Computed values

formula & symmetry & case & functional & remark & result \\
\hline
2H-MoTe$_2$ & P6$_3$/mmc & Cu incorporated on the Mo sublattice, 1 out of 8 & HISS & - & theoretical gap between filled and empty levels 0.000 eV \\
GeSiCSn (010) surface & Pmm2 & 9.4 Å slab & BEEF-vdW & - & theoretical band gap 0.0 eV \\
ZnCu$_3$Pt (100) surface & C2/m & 8.2 Å slab & GGA-PBEsol & - & theoretical band gap 0.0 eV \\
NbTi$_2$HfN$_4$ & P4mm & - & GGA-PBEsol & - & density of states within about 0.4 eV of the Fermi level 0.405 states/eV per atom \\
CrTiHfN3 & P3m1 & (11-20) surface, 6.1 Å film & GGA-PBEsol & not the ground state & net magnetic moment 0.3 μB per atom \\
Sn$_2$CaRb$_2$Se$_4$ & C2/m & - & GGA-PBEsol & - & bulk modulus 23 GPa \\
Ca4BiTe2Br & I4/mmm & (100) surface, 6.3 Å film & HSE06 hybrid DFT & - & theoretical band gap 2.3 eV \\
Co5Pt2 & C2/m & (001) surface, 11.4 Å film & HSE06 hybrid DFT & - & work function 4.4 eV \\